Calculated properties

Within DFT (PBEsol), Na2Se3Si in Cmc21, #36 (ε_biax = -0.5% in the (001) plane) is found to have a hole mass (harmonic mean over directions) of 0.984 m_e, an energy relative to the unstrained cell of 0.330 meV/atom and a mean in-plane stress, positive in tension of -0.297 GPa.
Within rSCAN, cubic perovskite potassium niobate is found to have a median energy of the optical transitions of 5.580 eV.